Computed values

Calculations on LiSr2Ge3 [Pnnm] (crystal structure from r2SCAN, cell edges c, a, b in order of increasing length) with PBEsol + Boltzmann transport with a constant mean free path (remark: the same calculation in r2SCAN missed its lab check; so anisotropic that a polycrystal's value can lie far from the mean; numerically unsure, as it hardly conducts in one direction) yield an ordinary weak-field Hall coefficient at 295 K (negative if electron-like) (field along a) of 1.10 ×10⁻¹⁰ m³/C, an ordinary weak-field Hall coefficient at 295 K (negative if electron-like) (field along b) of 15.8 ×10⁻¹⁰ m³/C, an ordinary weak-field Hall coefficient at 295 K (negative if electron-like) (field along c) of 17.4 ×10⁻¹⁰ m³/C and an ordinary weak-field Hall coefficient at 295 K (negative if electron-like) (averaged over directions) of 11.4 ×10⁻¹⁰ m³/C.
Calculations on O-terminated fcc Cu(111) (ordered 1×1 adlayer, θ = 1 ML) ((1×1) surface cell) with r²SCAN (remark: the layer's order was imposed) yield a mean Cu-O bond length between added atoms and the substrate of 1.86 Å.
With r²SCAN+rVV10, we obtain for H2O adsorbed on the clean NiSi(010) surface, indexed in the Pnma setting with b shortest (molecularly adsorbed at 0.89 per nm²) (remark: the thin slab distorts; the surface is metastable, as it has a lower form) a shortest bond from adsorbate O to surface Si of 1.90 Å and a largest change in O-H bond length on adsorption of 0.050 Å.
With r²SCAN+rVV10//rev-vdW-DF2, we obtain for SiBr3Cl on the Si-terminated (111) surface of C54-phase TiSi2 (remark: the same calculation in rev-vdW-DF2 missed its lab check on binding energies) a harmonic free energy of adsorption at 10 Pa (200 °C) of 0.83 eV, a harmonic free energy of adsorption at 10 Pa (300 °C) of 1.09 eV and a harmonic free energy of adsorption at 10 Pa (400 °C) of 1.35 eV.
Calculations on wurtzite GaN with Be on 2.08% of the cation sites and O on 2.08% of the anion sites (zero pressure, one Ga47BeN47O SQS) with r²SCAN+rVV10 yield a density of 6.094 g/cm³, an effective polar phonon frequency (perpendicular to c) of 545 cm-1 and an effective polar phonon frequency (along c) of 531 cm-1.
With HSE06-D3(BJ)//r²SCAN+rVV10, we obtain for the etch step (*Si)3Si• + CH2F2(g) → (*Si)3SiF + CH2F(g) (the dangling bond taking F from CH2F2) on Si(111) terminated with one F per outermost Si atom (A = 1.15 nm² per surface cell) (remark: this method missed its lab check on barriers; its electronic state is in doubt; semilocal DFT tends to lower or remove radicals' barriers) an activation barrier (from the adsorbed state) of 0.91 eV, a transition-state energy (relative to the separated reactants) of 0.70 eV, a reverse barrier (from the adsorbed products) of 1.18 eV and an overall barrier (largest rise from any state to a later one, desorption included) of 0.91 eV.
With LAK on r²SCAN geometries, we obtain for an O atom (neighbours Zn at 1.93 Å (which has 4 O), Zn at 1.97 Å (4 O), Zn at 2.00 Å (4 O), Zn at 2.01 Å (5 O); 3.9 Å from the defect) at an O vacancy holding one H (charge -1; as H on metal; the missing O was bonded to 1 In, 2 Ga and 1 Zn; nearest metals Ga at 1.8 Å, In at 2.5 Å, Ga at 2.5 Å, Zn at 2.7 Å and Zn at 2.9 Å) in InGaZnO4 in a low-density amorphous state at 5.53 g/cm³ (remark: such values missed their lab check; a learned potential made the glass; it may ionize in a larger cell; metals trap two of the electrons, and in HSE06 such forms are almost never as stable as charge +1; includes a lasting rearrangement of the glass; the sign means little, as η is near 1) a quadrupole coupling C_Q of ¹⁷O of -1.63 MHz and a field-gradient asymmetry η of 0.91.
With r²SCAN+rVV10, we obtain for Pca2_1 HfO2:Zr (50% of cation sites) with the dopants placed in successive adjacent cation planes perpendicular to the polar phase's c axis (zero stress, Hf16Zr16O64 supercell, single domain, axis 1 ∥ long axis, axis 3 ∥ P (fluorite reference)) (remark: not checked against measurements) a piezoelectric constant e33 of -1.51 C/m², a piezoelectric constant e31 of -1.60 C/m², a piezoelectric constant e32 of -1.64 C/m², a piezoelectric constant e15 of -0.24 C/m² and a piezoelectric constant e24 of 0.69 C/m².
With r²SCAN-D4//PBE0-D3(BJ), we obtain for the gas-phase reaction SiH2I2 → SiHI2 + H a bond dissociation enthalpy at 298 K of 341.9 kJ/mol.
Calculations on bulk Si (Fd-3m) containing Sb_Si defects at a site fraction of 0.463% (2.3×10²⁰ cm⁻³) (neutral dopants in a periodic supercell, undoped r2SCAN lattice parameters, without SOC) with TASK on r²SCAN geometries (remark: not checked against measurements) yield a number of free electrons per dopant of 1.
With rev-vdW-DF2, we obtain for the band of the Si-O stretch of OH bonded to Si (the lower in wavenumber of 2 such; one mode per cell) at the reacting site after the step O-SiH2I* + H2O → O-SiH2(OH)* + HI (earlier: SiH2I2 binds at O-H and loses I as HI) on (101)-oriented alpha-cristobalite SiO2 with 4.9 Q3 Si-OH surface sites per nm² (A_cell = 1.6 nm²) (remark: such values missed their lab check in r2SCAN+rVV10; the product may have lower forms) a harmonic wavenumber of 835 cm-1.
With r²SCAN+rVV10, we obtain for an O atom (in CO; bonded to C) of reacted Mo(CO)6 (split into C5MoO5 (on Co and Si) and CO (on Co)) on bare CoSi2(111), ending in a Si-Co-Si trilayer (coverage 0.91 per nm²) (remark: other products may be lower) a bond length O-C of 1.15 Å and a height above the adsorbate-free surface's top heavy atom of 2.6 Å.